Computed values

| crystal | space group | system | functional | remark | κ_L along a in a single 100 nm grain [W m-1 K-1] | b-axis lattice thermal conductivity of a single 100 nm grain [W m-1 K-1] | lattice contribution to the thermal conductivity along c within one grain of size 100 nm [W m-1 K-1] |
|---|---|---|---|---|---|---|---|
| Ba3ZnTiWO9 | P63mc | at 600 K | r²SCAN | - | 1.4 | 1.4 | 1.5 |
| Sr6FeIr2O12 | C2/m | at 300 K | r2SCAN+U | metallic, and in good metals electrons carry most of the heat; the lattice part leaves out scattering by electrons, so may be too high | 1.9 | 2.6 | 2.0 |
| SnHfNi2O6 | #146 | at 600 K | r2SCAN+U | - | 3.8 | 3.8 | 4.0 |
| K2NiF4-type MgK2F4 | - | at 300 K | r²SCAN | - | 4.1 | 4.1 | 1.7 |
| LiGeBO4 | #82 | at 300 K | r²SCAN | - | 12 | 12 | 11 |
| Cu6TaNbS8 | P-4m2 | at 600 K | r²SCAN | - | 1.3 | 1.3 | 1.4 |
| SnZrCrO6 | #102 | at 300 K | r2SCAN+U | - | 6.8 | 6.8 | 4.8 |
| MnInAlTe4 | I-4 | at 600 K | r2SCAN+rVV10 | - | 1.0 | 1.0 | 1.4 |